First-principles data

Task: estimate the r2SCAN result for NiPd4Cu3 [P4/mmm].
Answer: bulk modulus K 173 GPa

Task: estimate the r2SCAN result for BaCl$_2$·2H$_2$O [P2$_1$/c].
Answer: bulk modulus K 32 GPa

Q: What does r²SCAN+U give for CuNiO$_7$P$_2$ [C2]?
A: The bulk modulus K is 133 GPa.

Task: estimate the r2SCAN result for InSiO3 [P-31m].
Answer: bulk modulus K 133 GPa

Q: What does r2SCAN give for FeRuTi$_6$ [I4/mmm]?
A: The bulk modulus K is 139 GPa.

Q: What does r2SCAN give for Fe$_4$Ge$_6$Hf [I-42m]?
A: The bulk modulus K is 124 GPa.

Task: estimate the r2SCAN result for Mo$_2$V$_3$ [R-3m].
Answer: bulk modulus K 225 GPa

Task: estimate the r2SCAN result for Fe$_4$ScV [F-43m].
Answer: bulk modulus K 127 GPa